* zircon-type ZrSiO4, fluorine–vacancy complex (F_{O}–V_{O}), charge 0, spin 1/2, about Cs symmetry, nucleus: Zr with 7 O at 2.10 to 2.29 Å, 3.01 Å from the atom with the most spin: DD-PBE0 on HSE06 geometries (remark: hardly checked against measurements for such a metal; this charge is never the stable one; much of the isotropic part may be the PAW potential's error; the isotropic part is numerically unsure by about 3 MHz; the orbital term is left out, and may be large; the isotropic part lacks core polarization) ⁹¹Zr isotropic hyperfine coupling constant -18.5 MHz
* monoclinic ZrO2 (space group P21/c), Si on Zr's site next to Y on Zr's site, charge 0, spin 1/2, about C1 symmetry, nucleus: Zr with 7 O at 2.05 to 2.31 Å, 2.12 Å from the atom with the most spin: DD-PBE0 on HSE06 geometries (remark: a lower, rearranged state exists; the isotropic part is numerically unsure by about 3 MHz; the isotropic part lacks core polarization) ⁹¹Zr isotropic hyperfine coupling constant 19.6 MHz
* ordered Hf0.5Zr0.5O2 (space group Pc), yttrium-on-zirconium substitution (Y_{Zr}), polar orthorhombic phase, Hf and Zr in alternate (001) planes, charge +1, spin 1, about C1 symmetry, nucleus: Zr with 7 O at 2.08 to 2.19 Å, 2.13 Å from the atom with the most spin: PBEsol on HSE06 geometries (remark: a lower, rearranged state exists; the isotropic part is numerically unsure by about 3 MHz; the isotropic part lacks core polarization) ⁹¹Zr isotropic hyperfine coupling constant 5.61 MHz
* bixbyite Y2O3, fluorine–zirconium complex (F_{O}–Zr_{Y}), charge -1, spin 1/2, on the Y site with 6 O at a mean 2.28 Å, about C1 symmetry, nucleus: Zr with 5 O at 2.07 to 2.44 Å, part of the defect, 3.94 Å from the atom with the most spin: HSE06 (remark: hardly checked against measurements for such a metal; the isotropic part is numerically unsure by about 3 MHz; the isotropic part lacks core polarization) ⁹¹Zr isotropic hyperfine coupling constant -0.44 MHz
* monoclinic HfO2, zirconium–copper complex (Zr_{Hf}–Cu_{i}), charge +2, spin 1/2, about C1 symmetry, nucleus: Zr with 7 O at 2.04 to 2.26 Å, part of the defect, 3.8 Å from the atom with the most spin: DD-PBE0 on HSE06 geometries (remark: hardly checked against measurements for such a metal; the isotropic part is numerically unsure by about 3 MHz; the isotropic part lacks core polarization) ⁹¹Zr isotropic hyperfine coupling constant -1.36 MHz